gas-phase ion-pair formation e⁻ + Ti(OMe)4(OMe2) → Ti(OMe)4⁻ + Me2O⁺ + e⁻ / B2GP-PLYP-D3(BJ)//ωB97X-D3(BJ) (remark: not checked against measurements) / thermochemical reaction threshold ΔE(0 K) 10.06 eV
vacancy on the Si site near the Al₂O₃-on-4H-SiC(0001) interface, 5.9 Å into 4H-SiC from interface 1 (Si face, (0001), 4H-SiC/Al₂O₃), site bonded to 4 C / r2SCAN meta-GGA (remark: one site in one model; one charge is only metastable; the same calculation in HSE06 missed its lab check) / trap energy ET − EV for the -3/-4 transition, with EV of 4H-SiC 2.80 eV
the reaction Ni(CO)4* → Ni(CO)3* + CO* on Al-terminated Ni2Al3(10-11) / rev-vdW-DF2 (remark: this method missed its lab check) / Ea from the adsorbed reactant 0.24 eV / transition-state energy referenced to the vapor-phase reactant -1.91 eV
amorphous oxide of In and Zn in the atomic ratio 1:5, Zn atom (bonded to 4 O; 2.58 Å from the defect) at interstitial H (charge +1; as a hydroxyl; nearest metals Zn at 2.3 Å, Zn at 2.4 Å, Zn at 2.6 Å, Zn at 2.7 Å and Zn at 2.8 Å) / r2SCAN meta-GGA (remark: such values missed their lab check; a learned potential made the glass; includes a lasting rearrangement of the glass) / ⁶⁷Zn quadrupole coupling C_Q (eQV_zz/h) 18.4 MHz / EFG asymmetry parameter η 0.67
hydroxylated monoclinic ZrO2(-111), with 4.5 bridging OH per nm², O atom (bonded to C; accepting an H bond from O) of intact adsorbed CoCp(CO)2, coverage 0.75 per nm² / HSE06 ΔSCF on r²SCAN+rVV10 geometries (remark: not checked against measurements) / core-level O 1s binding-energy shift (relative to O bonded to C in gaseous CoCp(CO)2) -0.44 eV
reaction Ru(acac)2(CO)2* → Ru(acac)2(CO)* + CO* on Ru(10-15) precovered with 1.2 acac per nm², 1.69 nm² cell, acac: acetylacetonate / harmonic transition-state theory on RPBE//rev-vdW-DF2 (remark: any barrier to entering the layer is left out; may be too fast, as any rise to the separated fragments isn't counted) / decadic logarithm of the reactive sticking coefficient at 300 °C in the absence of blocking by the layer -23.7
am-In₂O₃, O atom (bonded to 4 In; 3.56 Å from the defect) at interstitial H (charge -1; as a hydroxyl; nearest metals In at 2.6 Å, In at 2.7 Å, In at 2.8 Å, In at 3.5 Å and In at 3.6 Å) / r2SCAN meta-GGA (remark: not checked against measurements; a learned potential made the glass; the structure isn't a minimum in HSE06; it may ionize in a larger cell; metals trap two of the electrons, and in HSE06 such forms are almost never as stable as charge +1; includes a lasting rearrangement of the glass; without the cell's charged background, about 0.2 eV higher per unit of positive charge; with the core hole its sign may differ) / O 1s binding energy shift in the initial-state approximation, relative to the O mean in the pristine film -0.50 eV / initial-state contribution to the O 1s binding energy shift, referenced to the same atom with no defect present 0.13 eV
β-Si3N4(0001) with 6.0 F and 6.0 NH per nm², O atom (bonded to N and Si of the surface) of adsorbed atomic O, coverage 0.67 per nm² / PBEsol ΔSCF on r²SCAN+rVV10 geometries (remark: its lab check passed, but had no case like this; a bond of the surface opens) / binding energy Eb of the oxygen 1s level with respect to the vacuum level of the surface without adsorbates (calibrated to one measured line) 537.78 eV
ferroelectric orthorhombic HfO₂, complex formed by a La-for-Hf substitution and a Ta-for-Hf substitution (La_Hf–Ta_Hf), charge -3, spin 1/2, about C1 symmetry, nucleus: La with 8 O at 2.23 to 2.57 Å, part of the defect, 3.59 Å from the atom with the most spin / r²SCAN on HSE06 geometries (remark: the electron may be partly the host's own) / spin-up minus spin-down electron count in the atom's Voronoi cell 0.002 electrons
HfZrO₄ in Pc, Si-for-Hf substitution (Si_Hf), total spin moment of 1 μB in the -1 charge state and 0 μB in the -2 charge state / HSE06 hybrid DFT / transition level ε(-2/-1) measured from the VBM 4.96 eV / transition level ε(-2/-1) measured down from the CBM 0.66 eV
amorphous In-Ga-Zn-O (In:Ga:Zn = 2:2:1), In atom (bonded to 5 O; 3.59 Å from the defect) at interstitial H (charge -1; as a hydroxyl; nearest metals In at 2.6 Å, Ga at 2.7 Å, In at 2.8 Å, Ga at 2.8 Å and In at 2.8 Å) / LAK on r²SCAN geometries (remark: such values missed their lab check, which had only other elements; a learned potential made the glass; metals trap two of the electrons, and in HSE06 such forms are almost never as stable as charge +1; includes a lasting rearrangement of the glass) / C_Q(¹¹⁵In) 287 MHz
clean (111) surface of platinum, C atom (in C12H9Co2O6; bonded to 2 C, and to 2 Pt of the surface) of reacted dicobalt hexacarbonyl tert-butylacetylene (split into C12H9Co2O6 (on Pt) and H (on Pt)), surface coverage 0.94 nm⁻² / PBEsol ΔSCF on r²SCAN+rVV10 geometries (remark: not checked against measurements; other products may be lower) / core-level C 1s binding-energy shift (relative to C bonded to 2 C and 2 Co in gaseous CCTBA, after adding the adsorbate-free surface's work function) -0.61 eV
MgO in Fm3̄m, Rh-for-Mg substitution (Rh_Mg), charge 0, spin 1/2, about D4h symmetry, nucleus: O with 5 Mg at 1.98 to 2.09 Å and 1 Rh at 2.28 Å, 2.28 Å from the atom with the most spin, mean of 2 alike / HSE06 hybrid DFT / p contribution to the site's PAW-sphere spin magnetisation 0.073 electrons
c-Si, complex formed by an Au substitutional and a Se substitutional (Au_Si–Se_Si), charge 0, spin 1/2, about Cs symmetry, nucleus: Si with 4 Si at 2.35 to 2.36 Å, 5.82 Å from the atom with the most spin, mean of 2 alike / DD-PBE0 on HSE06 geometries (remark: sensitive to the k-mesh; the isotropic part lacks core polarization) / Si-29 contact hyperfine constant -10.0 MHz / anisotropic HF interaction constant b for ²⁹Si (defined by A∥ = a + 2b) -2.03 MHz
NH₂NH on the (100) surface of rhodium / rev-vdW-DF2 / net Bader charge of the adsorbate -0.17 e / Δφ on adsorption at 1.16 nm² per adsorbate -0.89 eV / largest harmonic frequency of the adsorbed species 3336 cm⁻¹
GaN (P63mc) with Sb on 2.78% of the N sites (1.2×10²¹ cm⁻³), periodic array of neutral dopants, at the undoped r2SCAN lattice, no spin-orbit coupling / r2SCAN meta-GGA (remark: not checked against measurements) / scattering potential of the dopant for conduction electrons (product of cell volume and r.m.s. matrix element, wave vector change 0.61 Å⁻¹, 1.21 eV from the band edge) 60 eV Å³
amorphous In-Ga-Zn oxide (In:Ga:Zn = 3:1:1), In atom (bonded to 6 O; 3.29 Å from the defect) at interstitial H (charge -1; as a hydroxyl; nearest metals In at 2.4 Å, In at 2.7 Å, In at 2.7 Å, In at 3.0 Å and Ga at 3.2 Å) / r2SCAN meta-GGA (remark: such values missed their lab check, which had only other elements; a learned potential made the glass; the structure isn't a minimum in HSE06; it may ionize in a larger cell; metals trap two of the electrons, and in HSE06 such forms are almost never as stable as charge +1) / C_Q(¹¹⁵In) -265 MHz / EFG asymmetry parameter η 0.49
α-cristobalite SiO2(101) with 4.9 single silanols per nm², surface O atom (bonded to Si, and to Al of the adsorbate; 0.4 Å below the adsorbate-free surface's top heavy atom) beside the adsorbed product of the step O-AlH2(NMe3)* + O3 → O-AlH(NMe3)(OOOH)* (earlier: AlH3(NMe3) binds at O-H and loses H as H2), coverage 0.61 per nm² / r²SCAN ΔSCF on r²SCAN+rVV10 geometries (remark: its lab check passed, but had no case like this; the product may have lower forms) / binding energy Eb of the oxygen 1s level with respect to the vacuum level of the surface without adsorbates (calibrated to one measured line) 537.13 eV / ΔBE(O 1s) vs. the substrate peak -0.84 eV / initial-state component of the O 1s binding energy shift with respect to the substrate line -0.68 eV / ΔBE_final(O 1s) vs. substrate peak -0.16 eV
TiO₂(101) (anatase, clean surface), N atom (in C2H6N; bonded to 2 C, and to Ti of the surface; one of 2 alike) of the adsorbed product of the step Hf(NMe2)3* → Hf(NMe2)2* + NMe2* (earlier: Hf(NMe2)4 dissociates at its bond to NMe2), surface coverage 0.86 nm⁻² / PBEsol ΔSCF on r²SCAN+rVV10 geometries (remark: not checked against measurements; the product may have lower forms) / ΔEB(N 1s) vs. N bonded to 2 C and 1 Hf in Hf(NMe2)4(g) 0.27 eV
F on O's site in amorphous In-Ga oxide (In:Ga = 3:1) / HISS (remark: a learned potential made the glass; not checked against measurements) / O vacancy filling energy standard deviation across sites (½F₂ as the source, initial charge +2, final charge +1, Fermi energy at the CBM) 0.54 eV
gaseous CoCp(C2Me2), name: (2-butyne)(cyclopentadienyl)cobalt / binary-encounter-Bethe (BEB) theory on Hartree-Fock orbitals with an ωB97M-V threshold (remark: not checked against measurements; its ionization threshold is unsure; a ground state's spin is unsure) / Maxwellian electron-impact ionization rate coefficient at Te = 2 eV 1.1e-15 m³/s / Maxwellian electron-impact ionization rate coefficient at Te = 3 eV 6.6e-15 m³/s / Maxwellian electron-impact ionization rate coefficient at Te = 5 eV 3.5e-14 m³/s / Maxwellian electron-impact ionization rate coefficient at Te = 10 eV 1.6e-13 m³/s
amorphous LaAlO₃ with one added Ag atom, averaged over the lowest-energy site in each cell / PBEsol on r²SCAN geometries (remark: not checked against measurements; a learned potential made the glass) / transition level ε(-1/+1) measured from the VBM 2.63 eV
CoAl in Pm3̄m, He diffusing interstitially, exposed to helium at 1 bar, assuming the solute remains dilute and no compound precipitates / PBEsol + harmonic transition-state theory on rescaled r²SCAN geometries and vibrations (remark: not checked against measurements; run without spin, though r2SCAN would give the crystal moments; the barrier differs much at the rougher settings that chose the path) / log10 permeability in atoms/(m·s) at 100 °C -60.6 / log10 permeability in atoms/(m·s) at 400 °C -26.0 / log10 permeability in atoms/(m·s) at 800 °C -10.0
aqueous [Rh(C5H7O2)(H2O)4]²⁺, octahedral, singlet, ligand bound by 2 carbonyl O; ligand, in any protonation state: acetylacetonate / B3LYP-D4/C-PCM with 12 explicit outer waters / mean bond length from Rh to the ligand's carbonyl O 1.996 Å / mean Rh–O(water) bond distance 2.059 Å / number of H-bonds donated by the solute to the outer waters 8 / nHB accepted from outer-shell waters 4